crystal  symmetry  system  theory  remark  result
ZrAgGa2  P4/mmm  -1.5% biaxial strain in the (001) plane  PBEsol  -  lowest optical phonon at the zone centre (negative if imaginary) 93.58 cm⁻¹
YCu2Ga2  I4/mmm  -  HSE06  -  volume 17 Å³ per atom
AgLaMgSi2  I-4m2  -  r2SCAN  -  resistivity at 300 K 42 μΩ cm
CuAgGa2Br8  C2  -  HSE06  -  formation energy -0.9 eV per atom
Al2Ti  P2/m  -  GAM  -  density of states within about 0.2 eV of the Fermi level 0.598 states/eV per atom; Drude plasma energy (mean over directions) 3.803 eV; resistivity times mean free path, ρλ (mean over directions) 14.12 10⁻¹⁶ Ω m²
Y3AgAl5  P-62m  -  r2SCAN  -  density of states within about 0.2 eV of the Fermi level 0.352 states/eV per atom
AgBrCl3RbTl2  Pm  -  PBEsol  -  lowest optical phonon at the zone centre (negative if imaginary) 22.75 cm⁻¹; mean electronic relative permittivity 3.965; long-wavelength refractive index (mean over directions) 1.991
AlB2-type chromium diboride  -  [1-100], [11-20] shear strain component = +2.25%  PBEsol+DMFT  -  largest lasting moment of a d shell in the paramagnet 1.045 μB; largest instantaneous moment of a d shell 2.144 μB; mass enhancement of the quasiparticles 2.559
Ba4SbI2Cl3  Cm  -  PBEsol  doubtful: differences from other cells or methods may come from unequal k-meshes, smearings or other settings  mean electronic relative permittivity 4.245
AlNbTi  P63/mmc  [11-20], [1-100] shear strain component = +2.4%  r2SCAN+SOC  -  density of states within about 0.2 eV of the Fermi level 0.425 states/eV per atom; energy relative to the unstrained cell 2.566 meV/atom; shear stress 2.057 GPa
N3NbSiZr  P3m1  -  HSE06  -  bulk modulus 290 GPa
Al5As2Ga2Sb5  R3m  -1.2% [0001] uniaxial strain  PBEsol  without LO-TO splitting  highest zone-center phonon frequency 359 cm⁻¹